GLLB-SC run on SnGeBi4Te8 in C2/m finished: mean electron mass = 0.14 m_e
PBE run on wolframite-type ScTaO4 in P2/c, (001) surface, 10.2 Å film finished: ionization energy = 6.70 eV
PET-OMat-S (machine-learned potential) run on GaIn6P7 in R3m, neutral In vacancy (site 2 of 6), 42-atom cell, from the pure elements finished: defect formation energy = 3.87 eV
PBE+D3(BJ) run on zinc-blende indium phosphide in F-43m finished: highest zone-centre vibration of the computed cell = 321.4 cm⁻¹
PBEsol run on Al1 As2 Ga1 in P3m1, (11-20) surface, 4.0 Å slab finished: mean distance to the nearest neighbour = 2.407 Å, distance between the film's outermost nuclei = 2.473 Å, shortest distance between two atoms = 2.406 Å
PBE0@PBE run on Hf1 O3 Sn1, two-dimensional crystal finished: ionization energy = 6.57 eV
PET-OMAD-S+D3(BJ) (machine-learned potential) run on Al1 Ga1 In1 Sb3 in P3m1, Al(Ga)×, relative to the pure elements, supercell of 24 atoms finished: defect formation energy = 0.06 eV
optB88-vdW run on 1T-platinum diselenide, two-dimensional crystal, 1-layer finished: ionization energy = 5.89 eV